When CaSO4 in Pnma is calculated with DFT (r2SCAN), the energy of formation is -2.35 eV/atom. Experiment gives CaSO4 (orthorhombic, Cmcm) a formation enthalpy of -1434.1 kJ/mol (298 K).